Calculated properties

crystal; space group; method; remark; ΔEf [eV/atom]
Sc₅AsSe₄; Immm, no. 71; DFT-PBEsol; -; -1.65
Ni9ZnSi2; P4/mmm; DFT-r2SCAN; doubtful: it includes the strain energy of another functional's geometry; -0.32